Computed values

rev-vdW-DF2 predicts that the reaction Co(CH2CHCH2)(CO)3(g) + 4 SiH2I2(g) → CoSi2(s) + 2 SiI4(g) + CH3CHCH2(g) + 3 CO(g) + 7/2 H2(g) (remark: this method missed its lab check, putting depositions too far uphill) has a ΔE_rxn (electronic) of 0.25 eV, a Gibbs reaction energy at 200 °C, all gases at 1 bar each of -2.34 eV, a Gibbs reaction energy at 300 °C, all gases at 1 bar each of -2.83 eV and a Gibbs reaction energy at 400 °C, all gases at 1 bar each of -3.33 eV.

r2SCAN+rVV10//rev-vdW-DF2 predicts that the reaction 1/2 [NiCl2]2(g) + 1/3 SiH3CH3(g) → Ni(s) + 1/3 SiCl3CH3(g) + HCl(g) (remark: this method missed its lab check, putting depositions too far uphill) has a ΔE_rxn (electronic) of -1.43 eV, a Gibbs reaction energy at 200 °C, all gases at 1 bar each of -1.54 eV, a Gibbs reaction energy at 300 °C, all gases at 1 bar each of -1.56 eV and a Gibbs reaction energy at 400 °C, all gases at 1 bar each of -1.58 eV.

optB88-vdW//rev-vdW-DF2 predicts that the reaction Ta((CH3)3CN)(N(CH3)2)3(g) + 2 SiH3N(CH3)2(g) → TaSi2(s) + CH3C(CH2)CH3(g) + 4 CH3NCH2(g) + 2 HCN(g) + 15/2 H2(g) (remark: this method missed its lab check, putting depositions too far uphill) has a ΔE_rxn (electronic) of 9.75 eV, a Gibbs reaction energy at 200 °C, all gases at 1 bar each of 0.75 eV, a Gibbs reaction energy at 300 °C, all gases at 1 bar each of -0.80 eV and a Gibbs reaction energy at 400 °C, all gases at 1 bar each of -2.36 eV.

optB88-vdW//rev-vdW-DF2 predicts that the reaction 12 Al3Ti(s) + Al(CH3CH(CH2)CH3)3(g) → 12 TiC(s) + 37 Al(s) + 27/2 H2(g) (remark: this method missed its lab check, putting depositions too far uphill) has a ΔE_rxn (electronic) of 0.88 eV, a Gibbs reaction energy at 200 °C, all gases at 1 bar each of -9.83 eV, a Gibbs reaction energy at 300 °C, all gases at 1 bar each of -11.41 eV and a Gibbs reaction energy at 400 °C, all gases at 1 bar each of -13.01 eV.

rev-vdW-DF2 gives the reaction Co(acac)3(g) + Al(CH3CH(CH2)CH3)3(g) → CoAl(s) + 3 CH3C(CH2)CH3(g) + 3 CH3CCH(g) + 6 CO(g) + 6 H2(g) (acac: acetylacetonate) (remark: this method missed its lab check, putting depositions too far uphill) a ΔE_rxn (electronic) of 15.91 eV, a Gibbs reaction energy at 200 °C, all gases at 1 bar each of 2.23 eV, a Gibbs reaction energy at 300 °C, all gases at 1 bar each of -0.18 eV and a Gibbs reaction energy at 400 °C, all gases at 1 bar each of -2.59 eV.

RPBE//rev-vdW-DF2 predicts that the reaction Ir(acac)(CO)2(g) + Al(CH3)3(g) → IrAl(s) + CH3C(O)CHCCH2(g) + 2/3 CH3CCH(g) + 3 CO(g) + 11/3 H2(g) (acac: acetylacetonate) (remark: this method missed its lab check, putting depositions too far uphill) has a ΔE_rxn (electronic) of 4.91 eV, a Gibbs reaction energy at 200 °C, all gases at 1 bar each of 0.06 eV, a Gibbs reaction energy at 300 °C, all gases at 1 bar each of -0.76 eV and a Gibbs reaction energy at 400 °C, all gases at 1 bar each of -1.59 eV.

RPBE//rev-vdW-DF2 predicts that the reaction MoH2Cp2(g) + 4 CH3OH(g) → Mo(s) + 5 C2H4(g) + 4 HCHO(g) (remark: this method missed its lab check, putting depositions too far uphill) has a ΔE_rxn (electronic) of 3.33 eV, a Gibbs reaction energy at 200 °C, all gases at 1 bar each of -0.30 eV, a Gibbs reaction energy at 300 °C, all gases at 1 bar each of -0.96 eV and a Gibbs reaction energy at 400 °C, all gases at 1 bar each of -1.62 eV.

rev-vdW-DF2 predicts that the reaction TiCpCl3(g) + Si2Cl6(g) + 7 H2(g) → TiSi2(s) + 5/2 C2H4(g) + 9 HCl(g) (remark: this method missed its lab check, putting depositions too far uphill) has a ΔE_rxn (electronic) of 7.41 eV, a Gibbs reaction energy at 200 °C, all gases at 1 bar each of 5.51 eV, a Gibbs reaction energy at 300 °C, all gases at 1 bar each of 5.05 eV and a Gibbs reaction energy at 400 °C, all gases at 1 bar each of 4.62 eV.

rev-vdW-DF2 predicts that the reaction 3/2 RhSi(s) + SiH2Cl2(g) → 1/2 Rh3Si4(s) + 1/2 SiCl4(g) + H2(g) (remark: not checked against measurements) has a ΔE_rxn (electronic) of -0.12 eV, a Gibbs reaction energy at 200 °C, all gases at 1 bar each of -0.30 eV, a Gibbs reaction energy at 300 °C, all gases at 1 bar each of -0.33 eV and a Gibbs reaction energy at 400 °C, all gases at 1 bar each of -0.36 eV.

optB88-vdW//rev-vdW-DF2 gives the reaction 9/2 Mo(s) + CH3CH2I(g) → 2 Mo2C(s) + 1/2 MoI2(s) + 5/2 H2(g) (remark: not checked against measurements) a ΔE_rxn (electronic) of -1.21 eV, a Gibbs reaction energy at 200 °C, all gases at 1 bar each of -2.32 eV, a Gibbs reaction energy at 300 °C, all gases at 1 bar each of -2.45 eV and a Gibbs reaction energy at 400 °C, all gases at 1 bar each of -2.58 eV.

optB88-vdW//rev-vdW-DF2 predicts that the reaction Ru(MeCp)2(g) + 24 N2O(g) → Ru(s) + 12 CO2(g) + 7 H2(g) + 24 N2(g) (remark: this method missed its lab check, putting depositions too far uphill) has a ΔE_rxn (electronic) of -56.35 eV, a Gibbs reaction energy at 200 °C, all gases at 1 bar each of -70.69 eV, a Gibbs reaction energy at 300 °C, all gases at 1 bar each of -73.21 eV and a Gibbs reaction energy at 400 °C, all gases at 1 bar each of -75.78 eV.

r2SCAN+rVV10//rev-vdW-DF2 predicts that the reaction 1/2 [Cu(iPr-amd)]2(g) + 3/2 [AlCl3]2(g) + 11/2 H2(g) → CuAl2(s) + AlH2(iPr-amd)(g) + 9 HCl(g) (iPr-amd: N,N'-diisopropylacetamidinate) (remark: this method missed its lab check, putting depositions too far uphill) has a ΔE_rxn (electronic) of 9.80 eV, a Gibbs reaction energy at 200 °C, all gases at 1 bar each of 7.64 eV, a Gibbs reaction energy at 300 °C, all gases at 1 bar each of 7.20 eV and a Gibbs reaction energy at 400 °C, all gases at 1 bar each of 6.77 eV.

rev-vdW-DF2 gives the process IrH(PF3)4(gas) + 1/4 HCHO(gas) → Ir(solid) + 4 PF3(gas) + 1/4 CH4(gas) + 1/4 H2O(gas) (remark: this method missed its lab check, putting depositions too far uphill) a ΔE_rxn (electronic) of 1.42 eV, a Gibbs reaction energy at 200 °C, all gases at 1 bar each of -1.23 eV, a Gibbs reaction energy at 300 °C, all gases at 1 bar each of -1.74 eV and a Gibbs reaction energy at 400 °C, all gases at 1 bar each of -2.24 eV.

rev-vdW-DF2 gives the reaction Nb(CH3O)5(g) + 2 SiH3N(CH3)2(g) → NbSi2(s) + 2 CH3NCH2(g) + 5 CO(g) + 23/2 H2(g) (remark: this method missed its lab check, putting depositions too far uphill) a ΔE_rxn (electronic) of 12.17 eV, a Gibbs reaction energy at 200 °C, all gases at 1 bar each of 0.43 eV, a Gibbs reaction energy at 300 °C, all gases at 1 bar each of -1.53 eV and a Gibbs reaction energy at 400 °C, all gases at 1 bar each of -3.51 eV.

rev-vdW-DF2 gives the reaction Ru(tmm)(CO)3(g) + 4 SiHCl3(g) → RuSi(s) + 3 SiCl4(g) + 2 C2H2(g) + 3 CO(g) + 3 H2(g) (tmm: trimethylenemethane) (remark: this method missed its lab check, putting depositions too far uphill) a ΔE_rxn (electronic) of 5.81 eV, a Gibbs reaction energy at 200 °C, all gases at 1 bar each of 1.45 eV, a Gibbs reaction energy at 300 °C, all gases at 1 bar each of 0.66 eV and a Gibbs reaction energy at 400 °C, all gases at 1 bar each of -0.12 eV.

r2SCAN+rVV10//rev-vdW-DF2 gives the reaction 2 RuCp2(g) + 6 SiH3Cl(g) → Ru2Si3(s) + 3 SiCl2(g) + 10 C2H2(g) + 9 H2(g) (remark: this method missed its lab check, putting depositions too far uphill) a ΔE_rxn (electronic) of 23.69 eV, a Gibbs reaction energy at 200 °C, all gases at 1 bar each of 12.41 eV, a Gibbs reaction energy at 300 °C, all gases at 1 bar each of 10.32 eV and a Gibbs reaction energy at 400 °C, all gases at 1 bar each of 8.22 eV.

r2SCAN+rVV10//rev-vdW-DF2 gives the reaction 3 Ir(acac)(CO)2(g) + 5 SiH3N(CH3)2(g) → Ir3Si5(s) + 3 CH3C(O)CHCCH2(g) + 2 CH3NCH2(g) + 3 HCN(g) + 9 CO(g) + 35/2 H2(g) (acac: acetylacetonate) (remark: this method missed its lab check, putting depositions too far uphill) a ΔE_rxn (electronic) of 21.28 eV, a Gibbs reaction energy at 200 °C, all gases at 1 bar each of 0.70 eV, a Gibbs reaction energy at 300 °C, all gases at 1 bar each of -2.85 eV and a Gibbs reaction energy at 400 °C, all gases at 1 bar each of -6.42 eV.

optB88-vdW//rev-vdW-DF2 predicts that the reaction Ru(cymene)(tmm)(g) → Ru(s) + 9 C(s) + 5 CH4(g) (cymene: p-cymene, tmm: trimethylenemethane) (remark: this method missed its lab check, putting depositions too far uphill) has a ΔE_rxn (electronic) of -5.65 eV, a Gibbs reaction energy at 200 °C, all gases at 1 bar each of -8.27 eV, a Gibbs reaction energy at 300 °C, all gases at 1 bar each of -8.75 eV and a Gibbs reaction energy at 400 °C, all gases at 1 bar each of -9.22 eV.

optB88-vdW//rev-vdW-DF2 gives the reaction Co(EtCp)2(g) + SiHCl3(g) → CoSi(s) + 2 cyclo[C(CHCH3)CHCHCHCH](g) + 3 HCl(g) (remark: this method missed its lab check, putting depositions too far uphill) a ΔE_rxn (electronic) of 3.29 eV, a Gibbs reaction energy at 200 °C, all gases at 1 bar each of 0.88 eV, a Gibbs reaction energy at 300 °C, all gases at 1 bar each of 0.44 eV and a Gibbs reaction energy at 400 °C, all gases at 1 bar each of 0.00 eV.

r2SCAN+rVV10//rev-vdW-DF2 gives the reaction TiBr4(g) + 7/2 [AlH(CH3)2]2(g) → TiAl2(s) + 4 Al(CH3)2Br(g) + AlH2(CH3)(g) + 5 CH4(g) (remark: this method missed its lab check, putting depositions too far uphill) a ΔE_rxn (electronic) of -1.23 eV, a Gibbs reaction energy at 200 °C, all gases at 1 bar each of -4.57 eV, a Gibbs reaction energy at 300 °C, all gases at 1 bar each of -5.29 eV and a Gibbs reaction energy at 400 °C, all gases at 1 bar each of -6.00 eV.

optB88-vdW//rev-vdW-DF2 predicts that the reaction Rh(EtCp)(chd)(g) + 9/4 CH3CH2OH(g) → Rh(s) + 9/4 CH2CO(g) + 13/2 C2H4(g) (chd: 1,3-cyclohexadiene) (remark: this method missed its lab check, putting depositions too far uphill) has a ΔE_rxn (electronic) of 6.13 eV, a Gibbs reaction energy at 200 °C, all gases at 1 bar each of 0.92 eV, a Gibbs reaction energy at 300 °C, all gases at 1 bar each of -0.02 eV and a Gibbs reaction energy at 400 °C, all gases at 1 bar each of -0.96 eV.

RPBE//rev-vdW-DF2 gives the reaction Pt(CH3)3Cp(g) + 1/3 Si3H8(g) → PtSi(s) + CpH(g) + 3/2 C2H4(g) + 7/3 H2(g) (remark: this method missed its lab check, putting depositions too far uphill) a ΔE_rxn (electronic) of -1.30 eV, a Gibbs reaction energy at 200 °C, all gases at 1 bar each of -3.59 eV, a Gibbs reaction energy at 300 °C, all gases at 1 bar each of -4.00 eV and a Gibbs reaction energy at 400 °C, all gases at 1 bar each of -4.41 eV.

r2SCAN+rVV10//rev-vdW-DF2 predicts that WF6(g) + 3/2 SiH2I2(g) → W(s) + 3/2 SiF4(g) + 3 HI(g) (remark: this method missed its lab check, putting depositions too far uphill) has a ΔE_rxn (electronic) of -3.27 eV, a Gibbs reaction energy at 200 °C, all gases at 1 bar each of -4.49 eV, a Gibbs reaction energy at 300 °C, all gases at 1 bar each of -4.72 eV and a Gibbs reaction energy at 400 °C, all gases at 1 bar each of -4.95 eV.

optB88-vdW//rev-vdW-DF2 gives the reaction 2 TiAl(s) + TiCl4(g) → TiAl2(s) + 2 TiCl2(s) (remark: this method missed its lab check, putting depositions too far uphill) a ΔE_rxn (electronic) of -1.98 eV, a Gibbs reaction energy at 200 °C, all gases at 1 bar each of -0.76 eV, a Gibbs reaction energy at 300 °C, all gases at 1 bar each of -0.52 eV and a Gibbs reaction energy at 400 °C, all gases at 1 bar each of -0.29 eV.

r2SCAN+rVV10//rev-vdW-DF2 gives the reaction TiCpCl3(g) + 9/2 [AlH(CH3)2]2(g) → TiAl(s) + AlCp(g) + 6 Al(CH3)3(g) + AlCl3(g) + 9/2 H2(g) (remark: this method missed its lab check, putting depositions too far uphill) a ΔE_rxn (electronic) of 5.45 eV, a Gibbs reaction energy at 200 °C, all gases at 1 bar each of 0.28 eV, a Gibbs reaction energy at 300 °C, all gases at 1 bar each of -0.70 eV and a Gibbs reaction energy at 400 °C, all gases at 1 bar each of -1.67 eV.

rev-vdW-DF2 predicts that the reaction TaF5(g) + 5 AlCl3(g) + 5/2 H2(g) → Ta(s) + 5 AlCl2F(g) + 5 HCl(g) (remark: this method missed its lab check, putting depositions too far uphill) has a ΔE_rxn (electronic) of 4.10 eV, a Gibbs reaction energy at 200 °C, all gases at 1 bar each of 2.82 eV, a Gibbs reaction energy at 300 °C, all gases at 1 bar each of 2.55 eV and a Gibbs reaction energy at 400 °C, all gases at 1 bar each of 2.28 eV.

optB88-vdW//rev-vdW-DF2 predicts that the deposition of WSi2(s) from W(CH3)6(g) and 2 SiH3N(CH3)2(g), releasing 2 CH3NCH2(g), 4 H2(g) and 6 CH3(g) (remark: this method missed its lab check, putting depositions too far uphill) has a ΔE_rxn (electronic) of 9.48 eV, a Gibbs reaction energy at 200 °C, all gases at 1 bar each of 2.47 eV, a Gibbs reaction energy at 300 °C, all gases at 1 bar each of 1.23 eV and a Gibbs reaction energy at 400 °C, all gases at 1 bar each of 0.00 eV.

rev-vdW-DF2 predicts that the reaction Sc(acac)3(g) + 6 AlH3(N(CH3)3)(g) → Al3Sc(s) + 3 AlH2(acac)(g) + 6 N(CH3)3(g) + 6 H2(g) (acac: acetylacetonate) (remark: this method missed its lab check, putting depositions too far uphill) has a ΔE_rxn (electronic) of 0.82 eV, a Gibbs reaction energy at 200 °C, all gases at 1 bar each of -4.45 eV, a Gibbs reaction energy at 300 °C, all gases at 1 bar each of -5.45 eV and a Gibbs reaction energy at 400 °C, all gases at 1 bar each of -6.47 eV.

optB88-vdW//rev-vdW-DF2 gives the reaction 4 Ir(C2H4)2Cp(g) + 7 SiH2Cl2(g) → Ir4Si5(s) + 4 CpH(g) + 2 SiCl2(g) + 8 C2H4(g) + 10 HCl(g) (remark: this method missed its lab check, putting depositions too far uphill) a ΔE_rxn (electronic) of 4.22 eV, a Gibbs reaction energy at 200 °C, all gases at 1 bar each of -5.16 eV, a Gibbs reaction energy at 300 °C, all gases at 1 bar each of -7.00 eV and a Gibbs reaction energy at 400 °C, all gases at 1 bar each of -8.83 eV.

optB88-vdW//rev-vdW-DF2 predicts that the reaction Mo(PF3)6(g) + Si2Cl6(g) + 3 H2(g) → MoSi2(s) + 6 PF3(g) + 6 HCl(g) (remark: this method missed its lab check, putting depositions too far uphill) has a ΔE_rxn (electronic) of 6.69 eV, a Gibbs reaction energy at 200 °C, all gases at 1 bar each of 0.89 eV, a Gibbs reaction energy at 300 °C, all gases at 1 bar each of -0.23 eV and a Gibbs reaction energy at 400 °C, all gases at 1 bar each of -1.32 eV.

RPBE//rev-vdW-DF2 gives the reaction Ni(CH2CHCH2)2(g) + SiH3CH3(g) → NiSi(s) + 7/2 C2H2(g) + 9/2 H2(g) (remark: this method missed its lab check, putting depositions too far uphill) a ΔE_rxn (electronic) of 6.86 eV, a Gibbs reaction energy at 200 °C, all gases at 1 bar each of 2.21 eV, a Gibbs reaction energy at 300 °C, all gases at 1 bar each of 1.42 eV and a Gibbs reaction energy at 400 °C, all gases at 1 bar each of 0.61 eV.

r2SCAN+rVV10//rev-vdW-DF2 gives the reaction Ir(EtCp)(cod)(g) + SiCl4(g) + 9/2 H2(g) → IrSi(s) + cyclo[C(CHCH3)CHCHCHCH](g) + 2 C2H4(g) + C2H2(g) + 2 CH4(g) + 4 HCl(g) (cod: 1,5-cyclooctadiene) (remark: this method missed its lab check, putting depositions too far uphill) a ΔE_rxn (electronic) of 3.91 eV, a Gibbs reaction energy at 200 °C, all gases at 1 bar each of 0.54 eV, a Gibbs reaction energy at 300 °C, all gases at 1 bar each of -0.17 eV and a Gibbs reaction energy at 400 °C, all gases at 1 bar each of -0.87 eV.